Calculated properties

According to rev-vdW-DF2, a Ti$_6$Al$_2$C(111) slab (space group Fm$\bar{3}$m) (18.9 Å thick film) has a workfunction of 4.48 eV.